Computed values

## rhombohedral MgSc4PtCu2 (R-3m), neutral Cu monovacancy, 32-atom cell, chemical potentials of the pure elements
rev-vdW-DF2 results
remark: doubtful: it includes the strain energy of another functional's geometry
defect formation enthalpy ΔHf: 1.37 eV

## MgCu4Zn3 (P4/mmm), neutral Zn vacancy (site 3 of 3), 32-atom cell
BEEF-vdW results
DOS near EF (about ±0.4 eV): 0.265 states/eV per atom

## Mo2Ru3Ni (P3m1), (11-20) surface, 5.4 Å film
r2SCAN+rVV10 results
electron work function: 4.44 eV

## monoclinic Ta5Co (C2/m)
EAM (force field) results
bulk modulus K: 165 GPa

## CaScTaIr2, (100) thin film, thickness ≈ 9 Å, Rh substituted for the outermost Ir
DFT (PBEsol) results
net spin moment: 0.06 μB/atom

## tetragonal Cd2Hg2ZnTe5 (I-4m2), (100) surface plane, d_slab = 9.1 Å
BEEF-vdW results
electron affinity χ: 4.34 eV

## orthorhombic Sn2Si2CGe3 (Cmm2), neutral Si monovacancy (next to 1 C), 32-atom supercell
r2SCAN meta-GGA results
maximum host-atom displacement Δr_max: 0.481 Å

## rhombohedral Sb2Se2Te (R3m), substitutional As impurity at the Se site (6-fold site), site fraction 1/14
optB88-vdW results
substitution energy: 1.16 eV